Calculations on VTi3Si4 [Pm] with PET-MAD-S 1.6 (machine-learned potential) yield a lowest optical-branch frequency at the BZ center (negative for an imaginary mode) of 170.0 cm^-1.

Calculations on Ti$_{3}$SrBa$_{2}$O$_{9}$ [No. 65] with GGA-PBE (remark: doubtful: it includes the strain energy of another functional's geometry) yield a heat of formation of -3.09 eV per atom.

With PET-MAD-S 1.6 (machine-learned potential), we obtain for Cu$_{4}$Cl$_{3}$Br [No. 123] a heat of formation of -0.07 eV per atom.

Calculations on TiPbSc$_{2}$O$_{6}$ [No. 31] with GGA-PBE yield a crystal density of 5.939 g/cm^3, an average nearest-neighbour interatomic distance of 2.050 Å, a lattice parameter along the a axis of 7.901 Å, a lattice parameter b of 5.760 Å, a c of 5.418 Å and an average nearest-neighbor distance at the 6-coordinate Ti site of 2.041 Å.

With r²SCAN, we obtain for Hf3Al3C5 [P63/mmc] (+1% biaxial strain in the (10-10) plane) a mean density of states in a window of roughly ±0.4 eV centred on E$_{F}$ of 0.076 states/eV per atom, an E$_{strain}$ of 3.374 meV atom⁻¹ and an average of the two in-plane principal stresses (tension taken as positive) of 4.580 GPa.

With PET-MAD-S 1.6 (machine-learned potential), we obtain for NbTa5IrPt [Pmm2] (+2% biaxial strain in the (100) plane, other dimensions held) an E$_{strain}$ of 17.40 meV atom⁻¹ and an average of the two in-plane principal stresses (tension taken as positive) of 7.880 GPa.

With GGA-PBE, we obtain for Mo4S7Se [Cm] (remark: doubtful) a CBM effective mass of 0.57 m_e.

Calculations on CsCl-type LiPd [No. 221] (+1% biaxial strain in the (001) plane) with GGA-PBEsol yield a crystal density of 7.254 g/cm^3, an average nearest-neighbour interatomic distance of 2.564 Å, a shortest bond length from Li to its first coordination sphere of 2.564 Å, a longest center-to-vertex distance in the Li coordination polyhedron of 2.564 Å and a strain perpendicular to the (001) plane of -1.291 %.

With HSE06+D4, we obtain for Ga$_{7}$As$_{6}$Sb [No. 160] a calculated smallest valence-to-conduction band gap at the same k-point of 0.462 eV.

Calculations on AlNi$_{2}$Sb [No. 99] (-3% biaxial strain in the (100) plane) with GGA-PBE (remark: doubtful) yield an E$_{strain}$ of 11.27 meV atom⁻¹.

With GGA-PBEsol, we obtain for Ru$_{2}$BiKO$_{6}$ [No. 44] (-1.5% uniaxial strain along [001]) a mean density of states in a window of roughly ±0.2 eV centred on E$_{F}$ of 0.600 states/eV per atom, a spin polarization ratio near the Fermi energy of -13.90 % and a max. atomic spin moment m$_{s}$ of 0.977 μB.

Calculations on β-NaFeO2-type magnesium silicon nitride (+2% uniaxial strain along [100]) with GGA-PBE yield a reciprocal of the direction-averaged inverse hole effective mass of 1.436 m_e, an E$_{strain}$ of 3.210 meV atom⁻¹ and a uniaxial tensile stress (negative in compression) of 4.888 GPa.

Calculations on GeSi$_{2}$O$_{6}$ [No. 21] (+0.5% uniaxial strain along [001]) with GLLB-SC yield a CBM effective mass of 0.60 m_e.

With PET-MAD-S 1.6 (machine-learned potential), we obtain for Mo$_{3}$NbN$_{4}$ [No. 10] (remark: without LO-TO splitting) an ω$_{max}$(Γ) of 559 cm^-1.

Calculations on PtCrS$_{4}$ [No. 10] (+1% biaxial strain in the (100) plane) with vdW-DF-cx yield a mean density of states in a window of roughly ±0.2 eV centred on E$_{F}$ of 0.441 states/eV per atom, a spin polarization ratio near the Fermi energy of 37.59 % and a max. atomic spin moment m$_{s}$ of 2.732 μB.

With optB86b-vdW, we obtain for PdSe (palladium monoselenide) [No. 225] (remark: doubtful: it includes the strain energy of another functional's geometry) a heat of formation of -0.21 eV per atom.